r2SCAN+rVV10 gives AuBiCa in R3m, #160 a reflectance (λ = 450 nm) of 47 %, a reflectance (λ = 550 nm) of 47 %, a reflectance (λ = 633 nm) of 46 % and a reflectance (λ = 650 nm) of 47 %.